First-principles data

We ran r2SCAN on C on O's site near the interface of amorphous Al2O3 on amorphous InGa3Zn2O8 (1.0 Å into the amorphous InGa3Zn2O8 from interface 1) (remark: one site in one model; one charge is only metastable; the glass itself may hold the carrier; includes a wider rearrangement of the stack; an unsure charge correction; the same calculation in HSE06 missed its lab check) and found that its Fermi level above the amorphous InGa3Zn2O8 VBM at which charge states +6 and 0 have equal formation energy is 2.02 eV.